Mg2YPd5 (space group I4/mmm)
functional: PBEsol
density of states N(E) averaged over approximately E_F ± 0.4 eV: 0.336 states/eV per atom

VAu3 (space group P4/nmm)
functional: PBEsol
softest optical mode frequency at q = 0 (negative if unstable): 49.59 cm^-1

Zn12Ag3Ti (space group P4/mmm, tetragonal), Al_Zn (site 2 of 5), 8.33% Al doping
functional: r2SCAN
density of states N(E) averaged over approximately E_F ± 0.4 eV: 0.356 states/eV per atom

Pd2CuIn (space group P3m1), (11-20) surface, 8.7 Å film
functional: SCAN+rVV10
vacuum work function: 4.37 eV

MoSc2CaO6 (space group R3, rhombohedral), H_O (4-fold site), substituted fraction x = 1/24
functional: r2SCAN
remark: doubtful: two programs disagree under PBEsol
largest on-site spin moment: 1.794 μB

Hf2TeSe (space group Pc, monoclinic)
functional: mBEEF
E_form: -0.86 eV per atom

Y2Ni4CuP3 (space group P-4m2), neutral Cu vacancy, 40-atom cell
functional: PBEsol
density of states N(E) averaged over approximately E_F ± 0.4 eV: 0.517 states/eV per atom

CaAg2SnGe (space group Cmcm)
functional: LAK
remark: doubtful: it includes the strain energy of another functional's geometry
E_form: -0.13 eV per atom

WCrN2 (space group R3m, rhombohedral)
functional: r2SCAN
remark: not the ground state
unit-cell parameter a: 2.896 Å
lattice parameter c: 15.88 Å
ρ: 11.39 g/cm^3
mean nearest-neighbor separation: 2.121 Å
minimum nearest-neighbour distance: 2.108 Å

TiNb3CN3 (space group Pm-3m)
functional: HSE06
density of states N(E) averaged over approximately E_F ± 0.4 eV: 0.379 states/eV per atom

Ba2AgSbO6 (space group I4/m)
functional: PBEsol+D3(BJ)
mean atomic volume: 14.3 Å³/atom

Al4Co3Mn (space group P4/mmm, tetragonal)
functional: PBEsol
theoretical band-gap energy: 0.00 eV